Calculated properties

1. Si(OEt)4 adsorbed on α-cristobalite SiO2(101) with 2.4 OSiMe3 and 2.4 OH per nm², coverage 0.61 per nm², intact: rev-vdW-DF2//r²SCAN+rVV10 (remark: not checked against measurements; one of several forms of this termination) E_slab+ads − E_slab − E_ads,free -0.77 eV
2. AlH2(CH3) adsorbate on the Al/Ni-terminated NiAl(110) facet: optB88-vdW//rev-vdW-DF2 (remark: the same calculation in rev-vdW-DF2 missed its lab check) chemisorption or physisorption energy (negative if bound) -2.07 eV, formation energy E_f with respect to solid aluminum and gaseous CH4 and H2 -0.66 eV
3. HfCl4 on fluorinated cubic bixbyite In2O3(111) with F_br at 3.4 nm⁻², coverage 0.56 per nm², intact: RPA@PBEsol//r²SCAN+rVV10 (remark: not checked against measurements; a bond of the surface opens) E_slab+ads − E_slab − E_ads,free -2.49 eV
4. NH2 on clean monoclinic HfO2(001), coverage 0.95 per nm², intact: RPBE-D3//r²SCAN+rVV10 (remark: not checked against measurements; the surface is metastable, as it has a lower form) E_slab+ads − E_slab − E_ads,free -1.55 eV
5. PH3* on mixed Ru/Si-terminated RuSi(110) (CsCl structure): optB88-vdW//rev-vdW-DF2 (remark: the same calculation in rev-vdW-DF2 missed its lab check; some starts fell apart, so it may be short-lived) chemisorption or physisorption energy (negative if bound) -1.41 eV
6. H2S adsorbed on Cu(100), with half a layer of Cl in fourfold hollows (c(2×2)), coverage 0.99 per nm², intact: rev-vdW-DF2 (remark: not checked against measurements) E_slab+ads − E_slab − E_ads,free -0.15 eV
7. ZrCp(NMe2)3 adsorbed on hydroxylated anatase TiO2(001), with 4.7 terminal OH per nm², coverage 0.78 per nm², intact: HSE06-D3//r²SCAN+rVV10 (remark: not checked against measurements; the real surface's reconstruction is left out; at best metastable, as a reacted form is lower in r2SCAN+rVV10) E_slab+ads − E_slab − E_ads,free -1.27 eV
8. CH3CHCHC(CH3)O adsorbate on the Co/Si-terminated CoSi2(110) facet: RPBE//rev-vdW-DF2 (remark: the same calculation in rev-vdW-DF2 missed its lab check) chemisorption or physisorption energy (negative if bound) -0.71 eV, ΔEf (vs. CH4(g), H2O(g), H2(g)) 5.25 eV